Computed values

Within rev-vdW-DF2, the reaction Rh(acac)(cod)* → Rh(cyclo[CCH2CH2CHCHCH2CH2CH])(acac)* + H* on Rh(211) precovered with 7.3 CO per nm² (1.78 nm² cell, acac: acetylacetonate, cod: 1,5-cyclooctadiene) is found to have a transition-state C–H bond length for the bond being broken of 1.53 Å, an absolute value of the transition-state imaginary frequency, frozen slab of 742 cm^-1, a net QTAIM charge on the adsorbate in the transition state of 0.23 e and a ZPE correction to E$_a$,fwd of -0.17 eV.
the reaction Ir(hfac)(CO)2* → Ir(CF3C(O)CC(CF3)O)(CO)2* + H* on Ir(211) precovered with 5.5 H per nm² (1.82 nm² cell, hfac: hexafluoroacetylacetonate) was studied in rev-vdW-DF2, where its transition-state C–H bond length for the bond being broken equals 1.51 Å, its absolute value of the transition-state imaginary frequency, frozen slab equals 905 cm^-1, its net QTAIM charge on the adsorbate in the transition state equals -0.55 e and its ZPE correction to E$_a$,fwd equals -0.16 eV.